Calculated properties

amorphous In-Zn-O with In:Zn = 1:2, Zn atom (bonded to 5 O at 1.91 to 2.40 Å), defect-free, melt-quenched sample 3
functional: LAK on r2SCAN geometries
remark: such values missed their lab check; a learned potential made the glass
C_Q (e²qQ/h) of ⁶⁷Zn: -19.5 MHz

scission of SiH₃CH₃* into CH₃* and SiH₃* on Si-terminated MoSi₂ (112) in its tetragonal form, precovered with 12.1 O atoms per nm², supercell area of 1.24 nm²
functional: harmonic transition-state theory on RPBE//rev-vdW-DF2
remark: the layer has a lower arrangement that the search missed; the surface itself rearranges; may include a further rebuilding of the surface; only an estimate, as no saddle converged
log10 γ (reaction probability per gas-phase collision with the surface, no blocking by the layer, 300 °C): -20.7

Ru₂Al₃ (I4/mmm, no. 139), ruthenium atoms randomly occupying aluminum lattice sites, 10% Al-site defects, equivalent to 6.0 in every 100 lattice sites, spins initialized ferromagnetically
functional: r2SCAN on PBEsol geometries
remark: this functional tends to overestimate metals' moments
mean absolute value of the on-site magnetic moments mi: 0.05 Bohr magnetons
maximum absolute atomic magnetic moment: 1.57 Bohr magnetons

clean Ni(111), etch step SF6(g) → 3 F (each on 1 Ni) + SF3 (near the surface, with no covalent bond to it), where the SF3 is held as a cation (SF6 breaking its S-F bond), 0.83 nm² supercell
functional: r2SCAN+rVV10
remark: not checked against measurements
barrier height measured from the adsorbed state: 0.35 eV
transition-state energy relative to the separated reactants: 0.06 eV
reverse barrier: 2.33 eV
overall barrier (largest rise from any state to a later one): 0.35 eV

beta-Ga₂O₃ (C2/m, no. 12), Si_Ga-Be_Ga pair, charge +1, spin 1/2, on the Ga site with 4 O at a mean 1.84 Å and the Ga site with 4 O at a mean 1.84 Å, about Cs symmetry, nucleus: Si with 4 O at 1.64 to 1.65 Å, part of the defect, 3.22 Å from the atom with the most spin
functional: HSE06
remark: the isotropic part lacks core polarization
²⁹Si Fermi contact term: 0.78 MHz
anisotropic part b of the silicon-29 hyperfine interaction (where A∥ = a + 2b): -0.48 MHz

ScF₃ (100) facet at its site of sixfold coordination, reaction Sc(NH3)* + NH3(g) → Sc(NH3)2* at a top Sc atom (originally bonded to 6 F), 1.62 nm² supercell
functional: r2SCAN+rVV10
remark: not checked against measurements; a state may be metastable
ΔE_rxn for the ligand-uptake step: -0.67 eV

zinc-blende InP (F4̄3m, no. 216), Mn_In, charge -1, spin 5/2, about Td symmetry, nucleus: Mn with 4 P at 2.48 Å, part of the defect and with the most spin
functional: r2SCAN on HSE06 geometries
remark: transition-metal guests' couplings missed their lab check; the orbital term is left out, and may be large
isotropic ⁵⁵Mn HFC a_iso: -33.4 MHz
⁵⁵Mn dipolar HFC constant (A∥ − A_iso)/2: 0.00 MHz

amorphous In-Ga-Zn oxide (In:Ga:Zn = 1:1:4), Zn atom (bonded to 4 O; 3.86 Å from the defect) at an O vacancy with one H 4.2 Å away (charge -1; as H on metal; the missing O was bonded to 1 In and 3 Zn; the metals nearest to the vacant site are Ga at 1.5 Å, In at 1.8 Å, Zn at 2.5 Å, Zn at 2.6 Å and Zn at 3.3 Å)
functional: LAK on r2SCAN geometries
remark: such values missed their lab check; a learned potential made the glass; metals trap two of the electrons, and in HSE06 such forms are almost never as stable as charge +1; the sign means little, as η is near 1
C_Q (e²qQ/h) of ⁶⁷Zn: 21.9 MHz

clean W(110), O atom (in CH3O; bonded to C, and to W of the surface) of reacted Si(nPr)(OMe)3 (split into C5H13O2Si (on W) and CH3O (on W)), 0.67 nm⁻² coverage
functional: r2SCAN ΔSCF on r2SCAN+rVV10 geometries
remark: its lab check passed, but had no case like this; other products may be lower
binding energy of the O 1s photoemission line (zero at the Fermi level, calibrated using one measured line): 531.01 eV

thermal ALD growth of Ir on the Ir(100) substrate with an Ir(MeCp)(chd) half-cycle followed by the NH₃ half-cycle, doses: 10 Pa for 2 s then 100 Pa for 10 s, with 5 s purges, chd: 1,3-cyclohexadiene
functional: a mean-field microkinetic model on r2SCAN+rVV10//rev-vdW-DF2 (worse than guessing on published processes)
remark: this model missed its lab check; depends on steps whose barriers are unknown; the precursor already loosens a ligand as it lands; the model has no sink for the precursor's carbon, so any that stays limits growth; no growth of Ir, with solid C favoured; that may be false, as this functional puts deposition too far uphill; not yet steady
net Ir atom uptake per ALD cycle at 200 °C: 0.0058 atoms/nm²

Rh (Fm-3m), kink in the step along [011] on the (100) surface, unreconstructed, from the vicinal (29 -5 3) surface with kinks 10.7 Å apart and terraces 9.7 Å wide
functional: RPBE on rescaled PBEsol geometries
remark: the same calculation in r2SCAN+rVV10 missed its lab check; not converged with the slab's thickness or the k-mesh
kink energy: 178 meV
average distance between independent, thermally generated kinks as estimated at 25 °C: 130 nm
average distance between independent, thermally generated kinks as estimated at 200 °C: 11 nm
average distance between independent, thermally generated kinks as estimated at 400 °C: 3.1 nm

wurtzite AlN (P63mc), C on N's site next to Zr on Al's site, charge -1, spin 1/2, about Cs symmetry, nucleus: Al with 4 N at 1.87 to 1.93 Å, 2.91 Å from the atom with the most spin, mean of 2 alike
functional: r2SCAN on HSE06 geometries
remark: the isotropic part lacks core polarization
a_iso(²⁷Al): -3.73 MHz
²⁷Al anisotropic hyperfine constant b (A∥ = a + 2b): 2.60 MHz

h-BN, O_N-N_B pair, at the measured lattice, charge +1, atom: O with 2 B at 1.38 Å, part of the defect
functional: r2SCAN ΔSCF
remark: such values missed their lab check
O 1s XPS chemical shift vs. O on the N site (q = +1): -3.21 eV
initial-state contribution to the O 1s core-level shift relative to substitutional O on the N site in charge state +1: -3.17 eV
final-state screening term in ΔEB(O 1s) relative to O_N(q = +1): -0.04 eV

SiO₂(101) (α-cristobalite, 4.9 single silanols/nm²), loss peak (mostly the O-H stretch of hydrogen-bonded OH bonded to Si; the lower in wavenumber of 2 such) in the infrared difference spectrum (after less before, reacting groups only, field normal to the surface, 20 cm-1 line width) of the step Hf-O-H* + InMe3 → Hf-O-InMe2* + CH4 (earlier: HfCl4 binds at O-H and loses Cl as HCl, then H2O replaces the grafted group's Cl with OH, releasing HCl (three times)), 1.6 nm² surface cell
functional: r2SCAN+rVV10
remark: not checked against measurements; the product may have lower forms
infrared (IR) absorption intensity lost per simulation cell, as for one line of the same height: 67 km/mol

interstitial Zr in amorphous Ru₃₇Ta₃₇N₂₆, starting positions at the largest voids, after relaxation, mean over sites
functional: r²SCAN
remark: a learned potential made the glass
Bader charge of Zr at the transition state of the easiest hop: 1.82 e
volume enclosed by the zero-flux surfaces around Zr at the lowest-barrier hop's saddle point: 12.2 Å³
Zr magmom at the transition state of the easiest hop: 0 Bohr magnetons
Zr nearest-neighbor distance in the transition state of the easiest hop: 2.12 Å

the reactant complex of the gas-phase protolysis SnCl4 + (CH3)3CNH2 → Sn((CH3)3CNH)Cl3 + HCl, singlet
functional: PBE0-D3(BJ)//ωB97X-D3(BJ)
remark: not checked against measurements
H_rel (298 K, separated reactants as zero): -68.2 kJ/mol